| Formula | Space group | Functional | Result |
|---|---|---|---|
| C16H14N4NiO6S4 | P-1 | r2SCAN+rVV10 | electrons per atom (filled shells, N 2p) 3.5; band centre from the valence band top (filled shells, N 2p) -7.16 eV; electrons per atom (filled shells, H 1s) 0.6; band centre from the valence band top (filled shells, H 1s) -7.97 eV; electrons per atom (filled shells, S 3p) 4.3; band centre from the valence band top (filled shells, S 3p) -3.03 eV |
| C16H13ClINO | P-1 | r2SCAN+rVV10 | electrons per atom (filled shells, C 2p) 2.8; band centre from the valence band top (filled shells, C 2p) -4.67 eV; electrons per atom (filled shells, H 1s) 0.7; band centre from the valence band top (filled shells, H 1s) -5.49 eV; electrons per atom (filled shells, O 2p) 4.7; band centre from the valence band top (filled shells, O 2p) -2.55 eV |
| niobium manganese germanide (Nb9Mn4Ge) | I4/mcm | r²SCAN | electrons per atom (filled shells, Nb 4d) 4.3; band centre from the Fermi level (filled shells, Nb 4d) -1.98 eV; electrons per atom (filled shells, Mn 3d) 5.6; band centre from the Fermi level (filled shells, Mn 3d) -2.72 eV; electrons per atom (filled shells, Ge 4s) 1.2; band centre from the Fermi level (filled shells, Ge 4s) -9.57 eV |
| C16H12N4O22Rb2U | P-1 | r2SCAN+U | electrons per atom (filled shells, H 1s) 0.4; band centre from the valence band top (filled shells, H 1s) -7.04 eV |
| HfRuIrZn | F-43m | r²SCAN | electrons per atom (filled shells, Hf 5d) 3.0; band centre from the Fermi level (filled shells, Hf 5d) -2.79 eV; electrons per atom (filled shells, Ru 4d) 7.6; band centre from the Fermi level (filled shells, Ru 4d) -1.76 eV; electrons per atom (filled shells, Ir 5d) 8.1; band centre from the Fermi level (filled shells, Ir 5d) -2.63 eV |
| Tm4(Te4O10)(SO4)4 | P-1 | r²SCAN | electrons per atom (filled shells, Tm 5d) 1.2; band centre from the valence band top (filled shells, Tm 5d) -3.63 eV; electrons per atom (filled shells, Te 5s) 1.4; band centre from the valence band top (filled shells, Te 5s) -7.62 eV; electrons per atom (filled shells, Te 5p) 1.9; band centre from the valence band top (filled shells, Te 5p) -3.67 eV |
| La-Co-Ga compound LaCoGa | C2/m | r²SCAN | electrons per atom (filled shells, Ga 4s) 1.2; band centre from the Fermi level (filled shells, Ga 4s) -6.44 eV; electrons per atom (filled shells, Ga 4p) 2.2; band centre from the Fermi level (filled shells, Ga 4p) -2.10 eV |
| calcium ruthenium platinum germanide (CaRuPtGe2) | I-4m2 | r²SCAN | electrons per atom (filled shells, Ru 4d) 7.6; band centre from the Fermi level (filled shells, Ru 4d) -2.38 eV; electrons per atom (filled shells, Pt 5d) 9.0; band centre from the Fermi level (filled shells, Pt 5d) -4.26 eV; electrons per atom (filled shells, Ge 4s) 1.5; band centre from the Fermi level (filled shells, Ge 4s) -9.41 eV |